DFT results

## reduced-density amorphous InGaZnO4 (ρ = 5.53 g cm⁻³), Ga atom (bonded to 4 O; 3.78 Å from the defect) at an O vacancy holding two H (charge +2; as one H on metal and a hydroxyl; the missing O was bonded to 2 In and 1 Zn; nearest metals In at 2.1 Å, In at 2.1 Å, Zn at 2.6 Å, Zn at 3.6 Å and Zn at 3.6 Å)
LAK on r²SCAN geometries results
remark: such values missed their lab check; a learned potential made the glass
C_Q(⁷¹Ga): 19.9 MHz